Computed values

According to r2SCAN meta-GGA, arsenic at the sulfur position in HfCuNS (R$\bar{3}$m) (1 of 8 replaced) has a ΔE$_{sub}$ of 1.8 eV.

At the DFT (PBEsol) level, cadmium at the gallium position in GaZnTa$_{4}$C$_{2}$ (P$\bar{6}$m2) (1 of 4 replaced) shows a ΔE$_{sub}$ of 0.9 eV.

At the AM05 level, aluminum at the boron position in sodium borohydride (P4$_{2}$/nmc) (1 of 8 replaced) (remark: doubtful: it includes the strain energy of another functional's geometry) shows a ΔE$_{sub}$ of 1.7 eV.

According to HSE06 hybrid DFT, In substituting for Si in stannite Cu2ZnSiTe4 (I-42m) (1 in 4) (remark: doubtful: it includes the strain energy of another functional's geometry) has a ΔE$_{sub}$ of -0.3 eV.

According to optB88-vdW, hafnium at the zirconium position (site 4 of 4) in VZr$_{4}$CN$_{4}$ (Cm) (1 of 12 replaced) (remark: doubtful: it includes the strain energy of another functional's geometry) has a ΔE$_{sub}$ of 0.1 eV.

According to vdW-DF3-opt1, Sc substituting for Ti (site 2 of 2) in Ti4InC2P (P-6m2) (1 in 16) (remark: doubtful: it includes the strain energy of another functional's geometry) has a ΔE$_{sub}$ of 0.4 eV.

At the DFT (PBEsol) level, iodine at the selenium position in Zn$_{2}$Ba$_{2}$O$_{2}$SeTe (P3m1) (1 of 4 replaced) shows a ΔE$_{sub}$ of 1.3 eV.

According to PET-OMat-S (machine-learned potential), As substituting for Mo in 2H-MoTe2 (P63/mmc) (1 in 8) (remark: doubtful: it includes the strain energy of another functional's geometry) has a ΔE$_{sub}$ of 2.7 eV.

At the r2SCAN+SOC level, silver at the titanium position in Nb$_{2}$TiC$_{2}$ (C2/c) (1 of 6 replaced) shows a ΔE$_{sub}$ of 4.3 eV.

At the DFT (PBEsol) level, tellurium at the phosphorus position in rock-salt yttrium phosphide (Fm$\bar{3}$m) (1 of 16 replaced) shows a ΔE$_{sub}$ of 0.3 eV.

According to PET-OMAD-S (machine-learned potential), cadmium at the indium position (site 3 of 4) in AlGa$_{2}$In$_{4}$P$_{7}$ (R3m) (1 of 12 replaced) has a ΔE$_{sub}$ of 0.8 eV.

At the DFT (PBEsol) level, hafnium at the titanium position (next to 12 Mn and 4 Ti) in GaMn$_{8}$Ti$_{3}$ (P3m1) (1 of 9 replaced) shows a ΔE$_{sub}$ of 0.2 eV.